Calculated properties

trigonal RbAgRuCl6 (P312) / hybrid DFT (HSE06) (remark: doubtful: the run may have ended in a false, metastable or unconverged electronic or spin state) / largest spin moment on one atom 1.325 μB